Computed values

Formula, Symmetry, Case, Functional, Result
BaPbRuGe2, I4mm, -, PBEsol+DMFT, largest lasting magnetic moment of any d shell in the paramagnetic regime 0.142 μ_B; largest instantaneous d-shell magnetic moment 1.455 μ_B; mass enhancement factor 1.103
CdI2-type nickel(IV) oxide, -, +1.5% axial strain in the [0001] direction, PBEsol+DMFT, largest lasting magnetic moment of any d shell in the paramagnetic regime 0.038 μ_B; largest instantaneous d-shell magnetic moment 1.191 μ_B
VWZn, P3m1, -2% isotropic strain within the (11-20) plane, PBEsol+DMFT, largest lasting magnetic moment of any d shell in the paramagnetic regime 0.222 μ_B; largest instantaneous d-shell magnetic moment 1.869 μ_B; mass enhancement factor 1.177
HfVMo2N4, P3m1, +0.5% isotropic strain within the (0001) plane, PBEsol+DMFT, largest lasting magnetic moment of any d shell in the paramagnetic regime 0.558 μ_B; largest instantaneous d-shell magnetic moment 1.812 μ_B; mass enhancement factor 1.492
TiCr2S6, C2/m, +1.5% axial strain in the [010] direction, PBEsol+DMFT, largest lasting magnetic moment of any d shell in the paramagnetic regime 2.555 μ_B; largest instantaneous d-shell magnetic moment 2.948 μ_B
Y6FeBi2, P-62m, -, PBEsol+DMFT, largest lasting magnetic moment of any d shell in the paramagnetic regime 0.495 μ_B; largest instantaneous d-shell magnetic moment 1.933 μ_B; mass enhancement factor 1.124
W3MoSi2, Fmm2, -2% axial strain in the [100] direction, PBEsol+DMFT, largest lasting magnetic moment of any d shell in the paramagnetic regime 0.081 μ_B; largest instantaneous d-shell magnetic moment 1.741 μ_B; mass enhancement factor 1.031
Ta7Fe, Im-3m, -, PBEsol+DMFT, largest lasting magnetic moment of any d shell in the paramagnetic regime 0.472 μ_B; largest instantaneous d-shell magnetic moment 1.921 μ_B; mass enhancement factor 1.109
InRuNi2C, P4/mmm, -, PBEsol+DMFT, largest lasting magnetic moment of any d shell in the paramagnetic regime 0.133 μ_B; largest instantaneous d-shell magnetic moment 1.502 μ_B; mass enhancement factor 1.250
CrCu3Al2, Cmmm, -, PBEsol+DMFT, largest lasting magnetic moment of any d shell in the paramagnetic regime 3.716 μ_B; largest instantaneous d-shell magnetic moment 3.897 μ_B
V4SSe6Te, Cm, -, PBEsol+DMFT, largest lasting magnetic moment of any d shell in the paramagnetic regime 0.636 μ_B; largest instantaneous d-shell magnetic moment 1.906 μ_B; mass enhancement factor 1.617
cubic perovskite CaNbO3, Pm-3m, -, PBEsol+DMFT, largest lasting magnetic moment of any d shell in the paramagnetic regime 0.148 μ_B; largest instantaneous d-shell magnetic moment 1.489 μ_B; mass enhancement factor 1.190